compound; space group; method; result; experiment
Sr3Y3N5; Cm; DFT-PBEsol; "ρ 5.00 g/cc; signed distance to the hull of all other phases (positive above) 95 meV per atom"; -
chalcopyrite BeGeP2; -; DFT-r2SCAN; "ρ 3.41 g/cc; signed distance to the hull of all other phases (positive above) -41 meV per atom; crystal binding energy relative to isolated atoms 3.95 eV atom⁻¹"; -
InAl3S6; I41/amd; DFT-HSE06; ρ 3.25 g/cc; -
Re8CuAl5; P4mm; DFT-r2SCAN; "ρ 14.24 g/cc; signed distance to the hull of all other phases (positive above) 51 meV per atom; crystal binding energy relative to isolated atoms 6.13 eV atom⁻¹; DOS at the Fermi level 0.35 per eV per atom"; -
Tl3InSe3; P-1; r2SCAN+rVV10; "ρ 7.64 g/cc; signed distance to the hull of all other phases (positive above) 18 meV per atom; crystal binding energy relative to isolated atoms 3.09 eV atom⁻¹"; -
Li2Pd2H3; Cmmm; DFT-r2SCAN; "ρ 6.07 g/cc; signed distance to the hull of all other phases (positive above) 46 meV per atom; crystal binding energy relative to isolated atoms 2.98 eV atom⁻¹; DOS at the Fermi level 0.21 per eV per atom"; -
ordered CaHg0.5Cd0.5S2; R-3m; r2SCAN+rVV10; "ρ 5.00 g/cc; signed distance to the hull of all other phases (positive above) 89 meV per atom; crystal binding energy relative to isolated atoms 3.76 eV atom⁻¹"; -
YTcRu; Ima2; DFT-r2SCAN; "ρ 8.81 g/cc; crystal binding energy relative to isolated atoms 5.81 eV atom⁻¹; DOS at the Fermi level 0.813 per eV per atom"; -
LaAcO2Te; Pmmn; r2SCAN+rVV10; "ρ 7.52 g/cc; signed distance to the hull of all other phases (positive above) 5 meV per atom; crystal binding energy relative to isolated atoms 6.58 eV atom⁻¹"; -
AgBeAlO3; P3m1; DFT-r2SCAN; "ρ 5.55 g/cc; signed distance to the hull of all other phases (positive above) 17 meV per atom; crystal binding energy relative to isolated atoms 5.56 eV atom⁻¹"; -
InPSe2S2; C2; r2SCAN+rVV10; "ρ 3.93 g/cc; signed distance to the hull of all other phases (positive above) 26 meV per atom; crystal binding energy relative to isolated atoms 3.37 eV atom⁻¹"; -
Ag2Br; Cmcm; rev-vdW-DF2; "ρ 7.11 g/cc; signed distance to the hull of all other phases (positive above) 59 meV per atom; DOS at the Fermi level 0.12 per eV per atom"; -
body-centered cubic mercury; -; DFT-r2SCAN; "ρ 12.33 g/cc; signed distance to the hull of all other phases (positive above) -7 meV per atom; crystal binding energy relative to isolated atoms 0.47 eV atom⁻¹; DOS at the Fermi level 0.19 per eV per atom"; Hg (solid, R-3m): density = 14.2 g/cm³ (solid), cohesive energy = 0.65 eV per atom (heat of sublimation to atoms)
C14 Laves phase KAu2; P63/mmc; DFT-r2SCAN; "ρ 10.51 g/cc; signed distance to the hull of all other phases (positive above) -1 meV per atom; crystal binding energy relative to isolated atoms 2.90 eV atom⁻¹; DOS at the Fermi level 0.23 per eV per atom"; -
PbNb2O6; Pbcn; DFT-r2SCAN; "ρ 6.58 g/cc; signed distance to the hull of all other phases (positive above) 72 meV per atom; crystal binding energy relative to isolated atoms 6.17 eV atom⁻¹"; PbNb2O6 (phase not stated): density = 6.6 g/cm³ (298 K)
Ba6Ga2O; P21/c; DFT-r2SCAN; "ρ 4.67 g/cc; signed distance to the hull of all other phases (positive above) 21 meV per atom; crystal binding energy relative to isolated atoms 3.13 eV atom⁻¹; DOS at the Fermi level 0.76 per eV per atom"; -